Computed values

compound & case & method & remark & result \\
\hline
amorphous InGaZnO4 of low density (5.24 g/cm³) & O atom (bonded to 1 Ga and 2 Zn; 3.22 Å from the defect) at an O vacancy holding one H (charge -1; as H on metal; the missing O was bonded to 1 In, 1 Ga and 1 Zn; nearest metals In at 1.5 Å, Ga at 1.7 Å, Zn at 1.9 Å, Zn at 3.4 Å and Zn at 3.4 Å) & DFT-r2SCAN & such values missed their lab check; a learned potential made the glass; metals trap two of the electrons, and in HSE06 such forms are almost never as stable as charge +1 & ¹⁷O quadrupolar coupling constant C_Q 3.97 MHz; EFG asymmetry parameter η 0.76 \\
bare C54-phase TiSi2(001) & surface Ti atom (bonded to 2 H and 8 Si, and to B of the adsorbate; level with the adsorbate-free surface's top heavy atom) beside intact adsorbed B2H6, surface coverage 0.64 nm⁻² & r2SCAN ΔSCF on r2SCAN+rVV10 geometries & its lab check passed, but had no case like this; the thin slab distorts; the surface is metastable, as it has a lower form; its calibration, in a metal, may not carry over; at best metastable, as a reacted form is lower & Fermi-referenced Ti 2p3/2 XPS binding energy calibrated to a single measured peak 453.80 eV \\
Q³ α-cristobalite SiO2(101) surface (4.9 SiOH nm⁻²) & band of the Hf-O stretch of OH bonded to Hf (mixed with the bend of OH bonded to Hf; the 2nd highest in wavenumber of 3 such; one mode per cell) at the reacting site before the step Hf-O-H* + HfCl4 → Hf-O-HfCl3* + HCl (earlier: HfCl4 binds at O-H and loses Cl as HCl, then H2O replaces the grafted group's Cl with OH, releasing HCl (three times)), A_cell = 1.6 nm² & DFT-PBEsol & not checked against measurements; less sure, as it couples to atoms that were held; rough, from few k-points & IIR per cell (in-plane, x + y) 83 km/mol \\
hydroxylated monoclinic HfO2(-111) with 2.3 terminal and 2.3 bridging OH/nm² & reaction O-H* + RuCp2 → O-Ru(C5H5)* + CpH (first ligand exchange), lateral cell area of 1.31 nm² & r2SCAN+rVV10 & the reference surface relaxed to a lower form & transition-state interatomic distance of the H–C bond made in the reaction 1.13 Å; transition-state interatomic distance of the Ru–O bond made in the reaction 2.94 Å; d(O–H) at the TS (bond cleaved) 1.84 Å; length of the shortest of 5 scissile Ru–C bonds in the TS geometry 2.19 Å; length of the longest of 5 scissile Ru–C bonds in the TS geometry 2.41 Å; lower bound on the imaginary frequency of the transition state 138 cm^-1 \\
single Ir adatom at a square-microfacet (A-type) step on the Ru(0001) surface & - & transition-state theory on PBEsol & the same calculation in r2SCAN+rVV10 missed its lab check on barriers & downhill hop rate across the step edge, per path, 25 °C 8.4e-05 s⁻¹; downhill hop rate across the step edge, per path, 100 °C 0.17 s⁻¹; downhill hop rate across the step edge, per path, 250 °C 1000 s⁻¹; downhill hop rate across the step edge, per path, 400 °C 130000 s⁻¹ \\
bare Mo(110) & C atom (bonded to O and Ru, and to 2 Mo of the surface) of intact adsorbed RuCpEt(CO)2, coverage 0.89 per nm² & RPBE ΔSCF on r2SCAN+rVV10 geometries & not checked against measurements & core-level C 1s binding-energy shift (relative to C bonded to O and Ru in gaseous RuCpEt(CO)2, after adding the adsorbate-free surface's work function) -3.23 eV \\
amorphous InGaZnO_x (In/Ga/Zn molar ratio 3/1/1) & O atom (bonded to 3 In and 1 Ga; 2.60 Å from the defect) at an O vacancy (charge 0; the missing O was bonded to 2 In and 1 Zn; nearest metals In at 2.0 Å, Zn at 2.1 Å, In at 2.6 Å, In at 2.7 Å and Ga at 3.4 Å) & HSE06 on r2SCAN geometries & such values missed their lab check; a learned potential made the glass; it may ionize in a larger cell & ¹⁷O quadrupolar coupling constant C_Q 2.95 MHz \\
stepped Si(001)-(2×1) with nonrebonded SB steps, H-terminated except at the reaction site & reaction Ge2H6(g) → Ge2H5* + H* (dissociative adsorption) at two neighbouring atoms of a step's edge (bare Si and bare Si), lateral cell area of 4.73 nm² & transition-state theory on HSE06-D3(BJ)//r2SCAN+rVV10 & r2SCAN+rVV10 missed its lab check on barriers; a barrierless path may exist; a spin crossing wasn't calculated & log10 r (r in s⁻¹ per free site), from the gas phase at 1 Torr and 600 °C 3.9; log10 r (r in s⁻¹ per free site), from the gas phase at 1 Torr and 800 °C 3.6; log10 r (r in s⁻¹ per free site), from the gas phase at 1 Torr and 1000 °C 3.4; lg(k/s⁻¹), adsorbed state → TS, at 400 °C 11.8; lg(k/s⁻¹), adsorbed state → TS, at 600 °C 11.9; lg(k/s⁻¹), adsorbed state → TS, at 800 °C 12.0 \\
clean Cu(111) & Cl atom (bonded to 3 Cu of the surface) of the adsorbed product of the step SiH2Cl2 → SiH2Cl* + Cl*, surface coverage 1.14 nm⁻² & PBEsol ΔSCF on r2SCAN+rVV10 geometries & its lab check passed, but had no case like this; the product may have lower forms & Fermi-referenced Cl 2p3/2 XPS binding energy calibrated to a single measured peak 198.41 eV \\
gaseous V(SH)3 & name: tris(sulfanyl)vanadium & binary-encounter-Bethe (BEB) theory on Hartree-Fock orbitals with an ωB97M-V threshold & not checked against measurements; its ionization threshold is unsure; Hartree-Fock's electronic state may differ from DFT's & maximum total ionisation cross section by electron impact 14.9 Å²; energy of the electron-impact ionisation cross-section maximum 64 eV \\